Calculated properties

formula	system	theory	remark	q(E_F = E_VBM), Si0.75Ge0.25 [e]	favored charge state under n-type-limit conditions, E_F = E_C of Si0.75Ge0.25 [e]
W on Si's site near the interface of pseudomorphic Si0.75Ge0.25 on Si(001)	2.0 Å from interface 1 into the Si, bonded to 4 Si atoms	TASK	one site in one model; shallow levels aren't counted	0.00	-1
Pt on Si's site near the interface of SiO2 on Si0.75Ge0.25(001) strained to Si	3.4 Å into the Si0.75Ge0.25 from interface 1	TASK	one site in one model; shallow levels aren't counted	0.00	-1